{"compound": "rocksalt strontium monoselenide", "space_group": "Fm-3m, #225", "method": "r²SCAN+D3", "highest phonon at Γ with LO-TO splitting [cm⁻¹]": 206, "LO phonon at Γ [cm⁻¹]": 206, "experiment": "zone-centre LO phonon = 201 cm⁻¹"}